PBE0 predicts that BaSrPd2Te2 (Pc) (remark: doubtful: it includes the strain energy of another functional's geometry) has an energy of mixing from BaPdTe and SrPdTe in the I41md structure of 5.617 meV/atom.